Crystal & Space group & Case & Functional & Remark & Result & lab value \\
\hline
rhombohedral C1 Mg1 N2 & R-3m, No. 166 & point defect Ta_{Mg}, substitution level 1/16 & rMGGAC & - & net spin moment of the cell 3.013 μB; largest spin moment on one atom 1.862 μB & - \\
hexagonal Hf1 Mn1 Pd6 & P6_3/mmc, No. 194 & - & AM05 & doubtful: it includes the strain energy of another functional's geometry & energy of formation -0.53 eV per atom & - \\
Ca2Ru3CoB4 & P-4m2 & Cu substituting for Ru (site 3 of 3), 1 in 12 & OFR2 & - & density of states within about 0.4 eV of the Fermi level 0.428 states/eV per atom & - \\
rhombohedral Cr2 Ni1 O6 Ti1 & R3, No. 146 & point defect Zr_{Ti}, substitution level 1/4 & r2SCAN+rVV10 & - & net spin moment of the cell 16 μB; largest spin moment on one atom 2.574 μB & - \\
β-Nb2C & P-31m & Si substituting for Nb, 1 in 18 & r2SCAN+SOC & - & density of states within about 0.4 eV of the Fermi level 0.408 states/eV per atom & - \\
InAlAs2 & Amm2 & Pb substituting for In (8-fold site), 1 in 12 & MS-PBEl & doubtful: it includes the strain energy of another functional's geometry & substitution energy 0.21 eV & - \\
cubic Cu3 Mn1 Te4 & P-43m, No. 215 & - & PBEsol+DMFT & - & largest lasting moment of a d shell in the paramagnet 3.154 μB; largest instantaneous moment of a d shell 3.444 μB & - \\
monoclinic Mg6 Se1 Te5 & C2/m, No. 12 & - & HSE12 & - & volume 25.1 Å³ per atom & - \\
Ca1 Sr3 Zn2 & - & (110) slab, t ≈ 8 Å, outermost Ca atoms replaced with Cd & HSE06 & - & theoretical band gap 0.00 eV & - \\
tetragonal Pt1 Ta1 Zn2 & P4mm, No. 99 & - & PET-OMat-S (machine-learned potential) & - & lowest optical phonon at the zone centre (negative if imaginary) 94.33 cm⁻¹ & - \\
orthorhombic Ba1 Cl2 O8 & Fddd, No. 70 & - & DD-RSH-CAM & - & theoretical widest gap near the Fermi level 11.36 eV; theoretical gap between filled and empty levels 11.36 eV & - \\
trigonal Al3 As3 Ga1 Sb1 & P3m1, No. 156 & point defect V_{As}^{×} (next to 3 Al and 1 Ga), periodic cell with 32 atoms & PBEsol & doubtful & net spin moment of the cell 0.440 μB; largest spin moment on one atom 0.038 μB & - \\
tetragonal Ga3 La2 Pd1 Zn4 & P-4m2, No. 115 & point defect Pd_{Zn}^{×} (site 3 of 3), 30-atom supercell, elemental reference states & HSE06 & doubtful: it includes the strain energy of another functional's geometry & defect formation energy -0.52 eV & - \\
monoclinic Au9 Ca3 Sn2 & C2/m, No. 12 & - & HSE06 & - & density of states within about 0.4 eV of the Fermi level 0.301 states/eV per atom & - \\
cubic Ag1 Ir1 Sc2 & Fm-3m, No. 225 & point defect Ag_{Sc}^{×}, 32-atom supercell, elemental reference states & HSE06 & doubtful: it includes the strain energy of another functional's geometry & defect formation energy 1.80 eV & - \\
tetragonal Cu1 Ga1 Mn4 Se8 & I-4m2, No. 119 & point defect N_{i}^{×}, 28-atom supercell, elemental reference states & PBEsol & - & defect formation energy 2.14 eV & - \\
monoclinic O3 Pb1 Zr1(110) & P2_1/c, No. 14 & d_slab = 8.7 Å & PBEsol & - & electron affinity 2.83 eV & - \\
tetragonal Ir2 Sc3 Sn1(110) & P4/mmm, No. 123 & d_slab = 8.8 Å & LDA & - & work function 4.08 eV & - \\
monoclinic Ca2 Ni3 O8 & C2/m, No. 12 & - & PBEsol & - & energy of formation -1.56 eV per atom & - \\
Ag1 Au4 Pd4 & - & (100) slab, roughly 8 angstroms thick, using the ordered phase's crystallographic axes & HSE06 & - & theoretical band gap 0.00 eV & - \\
monoclinic Bi1 F1 O2 Pb1(100) & P2_1/m, No. 11 & d_slab = 12.3 Å & PBEsol & - & electron affinity 2.83 eV & - \\
orthorhombic La1 O4 Ta1 & Cmc2_1, No. 36 & point defect Ce_{Ta}, substitution level 1/4 & PBEsol & - & lattice constant a 3.983 Å; lattice constant b 14.94 Å; lattice constant c 5.661 Å; mean distance from the doped site to its 6 nearest neighbours 2.197 Å; change in volume per atom 4.010 % & - \\
orthorhombic Ca2 Ir1 La1(110) & Pnma, No. 62 & d_slab = 8.9 Å & PBEsol & - & mean distance to the nearest neighbour 2.695 Å; distance between the film's outermost nuclei 7.667 Å; shortest distance between two atoms 2.456 Å & - \\
monoclinic S2 Se1 Te1 Zn4 & Pm, No. 6 & point defect As_{S} (site 1 of 2), biaxially strained by -2.4% in the (001) plane ({10-10} in parent hexagonal indices), 1 out of 8 replaced & LDA & doubtful: it includes the strain energy of another functional's geometry & substitution energy 2.12 eV & - \\
rhombohedral F3 O3 Rb3 W1 & R3, No. 146 & point defect N_{O}, substitution level 1/9 & HSE06 & - & lattice constant a 6.540 Å; lattice constant c 15.98 Å; mean distance from the doped site to its nearest neighbour 1.847 Å; change in volume per atom 0.899 % & - \\
tetragonal AgGaS2 & - & - & WC & - & theoretical widest gap near the Fermi level 0.958 eV; theoretical gap between filled and empty levels 0.958 eV & band gap = 2.7 eV \\
tetragonal Nb2 Ru5 Ti3(101) & P4/mmm, No. 123 & d_slab = 12.0 Å & r2SCAN+SOC & - & density of states within about 0.2 eV of the Fermi level 0.392 states/eV per atom & - \\
Mg2InAl3O8 & C2/m & neutral Mg vacancy, 28-atom cell, from the pure elements & SCAN+rVV10 & doubtful: it includes the strain energy of another functional's geometry & defect formation energy 8.86 eV & - \\
monoclinic Ge1 Mg2 O6 Si1 & P2_1/c, No. 14 & - & LDA & - & mean electron mass 0.48 electron masses & - \\
InAlSe2 & Cc & Bi substituting for Se (site 2 of 2), 1 in 16 & HSE06 & doubtful: it includes the strain energy of another functional's geometry & substitution energy 2.71 eV & - \\
triclinic Ba1 Bi1 O3 & P-1, No. 2 & point defect Sb_{Bi} (site 2 of 2), substitution level 1/6 & PBEsol & - & lattice constant a 6.081 Å; lattice constant b 6.079 Å; lattice constant c 6.122 Å; mean distance from the doped site to its 6 nearest neighbours 2.021 Å; change in volume per atom -1.612 % & - \\
monoclinic B4 Co3 Fe5 & Cm, No. 8 & - & HSEsol & - & density of states within about 0.4 eV of the Fermi level 0.284 states/eV per atom; spin polarisation near the Fermi level -21.15 %; largest spin moment on one atom 3.034 μB & - \\